Simulation summary

At the PBEsol level, Cu7Ag (P-6m2, no. 187) (under an applied pressure of 3 GPa) shows a N(E) within ~0.2 eV of E_F of 0.316 states/eV per atom. At the PBEsol level, AlMn3 (P63/mmc, no. 194) (remark: not the ground state) shows a N(E) within ~0.2 eV of E_F of 1.563 states/eV per atom, a degree of spin polarisation around E_F of 57.26 %, a largest local spin magnetic moment μ_spin of 1.031 μB, a MAE (positive for easy axis) of -0.157 meV/atom, a MAE density (easy axis if positive) of -2.199 MJ/m³ and an orbital moment m_orb of the most strongly magnetic element of -0.003 μB. At the optB86b-vdW level, Bi3Sn4Cs (P4/mmm, no. 123) (remark: doubtful) shows a N(E) within ~0.2 eV of E_F of 0.479 states/eV per atom. According to HSE12s, Fe3Co3Pt4 (P3m1) has a N(E) within ~0.2 eV of E_F of 0.303 states/eV per atom, a degree of spin polarisation around E_F of -11.17 % and a largest local spin magnetic moment μ_spin of 3.575 μB. At the r2SCAN+rVV10 level, Rh2CuAl4 (I4/mmm) shows a N(E) within ~0.2 eV of E_F of 0.342 states/eV per atom. According to r2SCAN, KRuBi2O6 (R3) (-3.6% biaxial strain in the (0001) plane, other dimensions held) has a N(E) within ~0.2 eV of E_F of 0.397 states/eV per atom, a degree of spin polarisation around E_F of -31.35 % and a largest local spin magnetic moment μ_spin of 1.561 μB. According to r2SCAN+SOC, CdSnPbSe3 (I4mm, no. 107) has a N(E) within ~0.2 eV of E_F of 0.052 states/eV per atom. At the LDA level, LaNiBi2 (P4/nmm) (on the lattice of LaNiSb2) shows a N(E) within ~0.2 eV of E_F of 0.669 states/eV per atom. According to r2SCAN, Pt2MnSc (P4/mmm, no. 123) (-1.2% biaxial strain parallel to (001)) has a N(E) within ~0.2 eV of E_F of 0.274 states/eV per atom, a Fermi velocity averaged over the Fermi surface of 5.813 10⁵ m/s, a degree of spin polarisation around E_F of -55.03 % and a largest local spin magnetic moment μ_spin of 3.981 μB. According to r2SCAN, Mg6SnAl (P4/mmm) (+0.5% biaxial strain in the (100) plane) has a N(E) within ~0.2 eV of E_F of 0.396 states/eV per atom, an energy relative to the unstrained structure of 0.364 meV/atom and a mean in-plane stress (negative in compression) of 0.510 GPa. At the r2SCAN level, Pt4Pd4Ga (I4/mmm) shows a N(E) within ~0.2 eV of E_F of 0.958 states/eV per atom, a G_Hill of 56.74 GPa, a Young's modulus (Voigt–Reuss–Hill average) of 156.8 GPa, a c11 of 301.1 GPa, a c12 of 153.3 GPa and a c13 of 203.0 GPa. According to HISS, Pt4NiAl2Co3 (Amm2) has a N(E) within ~0.2 eV of E_F of 0.184 states/eV per atom, a degree of spin polarisation around E_F of -5.25 % and a largest local spin magnetic moment μ_spin of 2.401 μB. At the HSE03 level, Cd3PtAu2 (P4/mmm) shows a N(E) within ~0.2 eV of E_F of 0.260 states/eV per atom. At the HSE06 level, NbTi3C2N2 (R3m, no. 160) shows a N(E) within ~0.2 eV of E_F of 0.284 states/eV per atom. According to SCAN, RhIrSi2 (P21/m, no. 11) (-0.5% biaxial strain parallel to (010)) (remark: doubtful: the average over energy may be far from the value at the Fermi level itself, and can even change the other way) has a N(E) within ~0.2 eV of E_F of 0.335 states/eV per atom. At the LDA level, Sn4Se3Te (Pm, no. 6) (keeping the Ge4Se3Te lattice) shows a N(E) within ~0.2 eV of E_F of 0.070 states/eV per atom. According to WC, AlZnMg2 (P63/mmc, no. 194) (remark: doubtful) has a N(E) within ~0.2 eV of E_F of 0.327 states/eV per atom. At the rev-vdW-DF2 level, 1T-NbSe2 (P-3m1, no. 164) shows a N(E) within ~0.2 eV of E_F of 0.580 states/eV per atom and a Fermi velocity averaged over the Fermi surface of 4.818 10⁵ m/s. According to TASK, Nb2Ta2Ti2C3 (C2/m, no. 12) (ε_[100] = +1.5%, uniaxial) has a N(E) within ~0.2 eV of E_F of 0.496 states/eV per atom. At the r2SCAN level, Pt2Rh3 (R-3m, no. 166) shows a N(E) within ~0.2 eV of E_F of 1.415 states/eV per atom. At the BEEF-vdW level, AgV5C2 (Immm, no. 71) shows a N(E) within ~0.2 eV of E_F of 0.693 states/eV per atom. At the LDA level, Ta2WGe2 (P4/mbm) (+3% biaxial strain in the (001) plane) shows a N(E) within ~0.2 eV of E_F of 0.592 states/eV per atom, an energy relative to the unstrained structure of 26.52 meV/atom and a mean in-plane stress (negative in compression) of 8.341 GPa. At the LDA (VWN) level, PdCo2Si2 (P4/mbm, no. 127) shows a N(E) within ~0.2 eV of E_F of 0.540 states/eV per atom. At the r2SCAN level, La5SbBi4 (I4/m, no. 87) (ε_[001] = +1%, uniaxial) shows a N(E) within ~0.2 eV of E_F of 0.073 states/eV per atom, an energy relative to the unstrained structure of 1.313 meV/atom and a σ_uniaxial (tensile > 0) of 1.125 GPa.